InS, two-dimensional (2D) nanosheet, parallel bilayer, S-on-In stacking by SevenNet-0+D3(BJ) (machine-learned potential) -> bilayer binding energy 0.293 J m-2